First-principles data

rhombohedral Ga2Al2NP3 [R3m], neutral Vac_N, calculated in a cell of 32 atoms; HSE06; computed HOMO-LUMO energy gap ΔE_HL: 0.000 eV
rhombohedral CaZnAsH [R-3m], neutral As_Zn, calculated in a cell of 56 atoms; HSE06; computed HOMO-LUMO energy gap ΔE_HL: 0.582 eV; cell spin magnetic moment: 1 μ_B; maximum local spin moment: 0.137 μ_B
monoclinic In8N3P2As3 [Pm], neutral Vac_P (site 2 of 2), calculated in a cell of 32 atoms; HSE06; computed HOMO-LUMO energy gap ΔE_HL: 0.000 eV
MoO3-II [P2_1/m], Si_Mo, 1/8 substitution; optB88-vdW; computed HOMO-LUMO energy gap ΔE_HL: 0.168 eV
rhombohedral Ga4Al3P3Sb4 [R3m], Si_P (site 3 of 3), 16.7% Si substitution; GAM; computed HOMO-LUMO energy gap ΔE_HL: 0.000 eV
hexagonal La2O3, Si_O (6-fold site), 5.56% Si substitution; RS-DDH (remark: doubtful: the run may have ended in a false, metastable or unconverged electronic or spin state); computed HOMO-LUMO energy gap ΔE_HL: 0.000 eV
rhombohedral CdHg3S2Te2 [R3m], neutral Vac_Cd, calculated in a cell of 32 atoms; SG4; computed HOMO-LUMO energy gap ΔE_HL: 0.000 eV
triclinic Gd2CuS2Te2O14 [P-1], neutral Vac_O (site 3 of 7), calculated in a cell of 42 atoms; DD-RSH-CAM; computed HOMO-LUMO energy gap ΔE_HL: 6.030 eV; cell spin magnetic moment: 30 μ_B; maximum local spin moment: 6.984 μ_B
trigonal Pb2Sn4S3Se3 [P3m1]; HSEsol; computed HOMO-LUMO energy gap ΔE_HL: 0.136 eV
HfZr2SnSe8 [P-3m1], In substituting for Hf, 1 in 4; vdW-DF3-opt2; computed HOMO-LUMO energy gap ΔE_HL: 0.000 eV
monoclinic Cd4ZnSe2Te3 [C2], Sb_Te (site 3 of 3), 1/9 substitution; SOGGA; computed HOMO-LUMO energy gap ΔE_HL: 0.000 eV
monoclinic ordered Sn0.125Ge0.6875Si0.1875 [Pm], In_Ge (site 7 of 11), 1/22 substitution; LDA; computed HOMO-LUMO energy gap ΔE_HL: 0.000 eV